compound; case; functional; remark; ¹⁷O NMR quadrupolar coupling parameter C_Q [MHz]
amorphous In-Ga-Zn-O (In:Ga:Zn = 2:1:3); O atom (bonded to 2 In and 2 Zn at 1.97 to 2.19 Å), melt-quench model no. 6, without defects; HSE06 on r2SCAN geometries; "such values missed their lab check; a learned potential made the glass"; 3.92